Calculated properties

DFT-r2SCAN run on rhombohedral LAO, nitrogen-magnesium pair (N_{O}–Mg_{Al}), charge state +2, C1 symmetry finished: mean N–O distance (defect N to 2 O neighbours) = 1.483 Å, net μ_spin = 0 μ_B
r2SCAN with HSE06 band edges run on Cu2O (Pn-3m), interstitial Pt, in the growth that favours it most, with chemical potentials relative to the elements of -0.71 eV for Pt (remark: a lower state may be missing; the defect may not keep this charge in a larger cell; not checked against measurements) finished: E_f(q = +1, EF = E_VBM) = 3.18 eV